First-principles data

With AFQMC, we obtain for 2H-GaP a cohesive energy (E_coh) of 3.759 eV per atom. Measurements on GaP (F-43m) find a cohesive energy of 3.7 eV per atom. With AFQMC, we obtain for NaCuBrI in #156 a cohesive energy (E_coh) of 2.888 eV per atom. With AFQMC, we obtain for B1 KCl a cohesive energy (E_coh) of 3.387 eV per atom. In experiments on KCl (Fm-3m), the cohesive energy is 153.1 kcal/mol (298 K). With AFQMC, we obtain for AgGaS2 in P3m1 a cohesive energy (E_coh) of 3.483 eV per atom. With AFQMC, we obtain for rock-salt PbTe in Fm-3m a cohesive energy (E_coh) of 3.258 eV per atom. As measured, it has a cohesive energy of 465 kJ/mol, or 2.41 eV per atom (heats of formation).